Computed values

With GGA-PBE, we obtain for tetragonal Ta₃Ba₂CsO₁₀ (space group P4/mmm, no. 123) a density of 7.18 g/cm³, an energy above competing phases of -8 meV/atom and a cohesive energy of 6.66 eV/atom. With r²SCAN, we obtain for cubic CoRb₄H₆ (space group Im-3m, no. 229) a density of 2.55 g/cm³, a cohesive energy of 2.16 eV/atom and a states at Fermi level of 0.17 per eV per atom.